rev-vdW-DF2 run on a parallel bilayer of InSe midway between AbbA BccB and AbbA CaaC stacking, under a vertical pressure of 4 GPa, sites lettered from the bottom, anions in capitals (remark: not checked against measurements; sensitive to the choice of valence shells) finished: energy (enthalpy) relative to AbbA BccB stacking = 67.46 meV per unit cell, vdW gap d_vdW (atomic plane to atomic plane) = 2.680 angstrom